Simulation summary

Sr$_2$Cu$_3$Au (P6/mmm) was studied in DFT-r2SCAN, where its crystal density equals 6.79 g cm⁻³, its cohesive energy equals 3.38 eV per atom and its total DOS at the Fermi energy equals 0.342 per eV per atom.
Within DFT-r2SCAN, Ca(O$_2$)$_2$ (I4/mmm) is found to have a crystal density of 2.68 g cm⁻³, an energy above the convex hull of competing phases of 131 meV atom⁻¹, a cohesive energy of 3.86 eV per atom and a total DOS at the Fermi energy of 0.22 per eV per atom.
LiBa2IrGe2 (P21) was studied in DFT-PBE, where its crystal density equals 6.22 g cm⁻³, its cohesive energy equals 3.86 eV per atom and its total DOS at the Fermi energy equals 0.35 per eV per atom.
LiAuS (Fddd) was studied in DFT-PBE, where its crystal density equals 6.71 g cm⁻³, its energy above the convex hull of competing phases equals -3 meV atom⁻¹ and its cohesive energy equals 3.31 eV per atom.
Ta3O7F (Imm2) was studied in DFT-r2SCAN, where its crystal density equals 8.37 g cm⁻³ and its cohesive energy equals 7.20 eV per atom.
Within DFT-r2SCAN, Ra2NiIrO6 (Fm-3m) is found to have a crystal density of 9.77 g cm⁻³, an energy above the convex hull of competing phases of 25 meV atom⁻¹ and a cohesive energy of 4.99 eV per atom.
Within DFT-r2SCAN, Na$_3$Mg$_4$Zn$_6$ (P6/mmm) is found to have a crystal density of 3.70 g cm⁻³, an energy above the convex hull of competing phases of 98 meV atom⁻¹, a cohesive energy of 1.47 eV per atom and a total DOS at the Fermi energy of 0.35 per eV per atom.
Within DFT-r2SCAN, LaMg2FeNi8 (R-3m) is found to have a crystal density of 7.25 g cm⁻³, a cohesive energy of 4.28 eV per atom and a total DOS at the Fermi energy of 0.828 per eV per atom.
TiMnGe (P$\bar{6}$2m) (no spin) was studied in DFT-r2SCAN, where its crystal density equals 7.15 g cm⁻³, its cohesive energy equals 4.33 eV per atom and its total DOS at the Fermi energy equals 0.39 per eV per atom.
Cs2ZnClF3 (Pnma) was studied in DFT-r2SCAN, where its crystal density equals 4.06 g cm⁻³, its energy above the convex hull of competing phases equals 37 meV atom⁻¹ and its cohesive energy equals 3.57 eV per atom.
Within DFT-r2SCAN, LaPd$_3$S$_4$ (Pm$\bar{3}$n) is found to have a crystal density of 6.28 g cm⁻³, an energy above the convex hull of competing phases of -40 meV atom⁻¹, a cohesive energy of 4.63 eV per atom and a total DOS at the Fermi energy of 0.44 per eV per atom.
Mn$_4$FeAl$_8$ (Immm) (no spin) was studied in DFT-r2SCAN, where its crystal density equals 4.99 g cm⁻³, its cohesive energy equals 3.58 eV per atom and its total DOS at the Fermi energy equals 1.38 per eV per atom.